Simulation summary

DFT-HSE06 predicts that Ti substituting for Zr in Zr4Ru7Si6 [Im-3m] (1 in 8) has a density of states within about 0.4 eV of the Fermi level of 0.315 states/eV per atom. BEEF-vdW predicts that the (001) surface of Li3Ba2TaN4 [C2/c] (4.8 Å film) (remark: doubtful: it includes the strain energy of another functional's geometry) has a surface energy of 0.77 J/m2.